Simulation summary

formula, case, functional, remark, formation energy from bulk wurtzite (P63mc) and free H2O molecules at 0 K [meV per cation]
a free-standing (10-10) film of 6 cation layers cut from wurtzite (P63mc) AlN, "2×1 cell, with 1 H2O taken up on each face per 31 Å² cell", one-shot HSE06 on r2SCAN+rVV10 orbitals and geometries, not checked against measurements, 78.1